First-principles data

PBE run on w-BN(10-10) slab (P6_3mc), 6.6 Å thin film (remark: doubtful: it includes the strain energy of another functional's geometry) finished: specific surface energy = -0.5 J m-2